r2SCAN meta-GGA predicts that YAl₃Te₄ (I422) has an electronic density of states near the Fermi level (within about 0.2 eV) of 0.567 states/eV per atom.